Formula	Symmetry	Case	Functional	Remark	Surface energy [J/m²]
BeSrAsH	P3m1	(11-20) surface, 9.9 Å slab	DFT (LDA)	doubtful: it includes the strain energy of another functional's geometry	1.02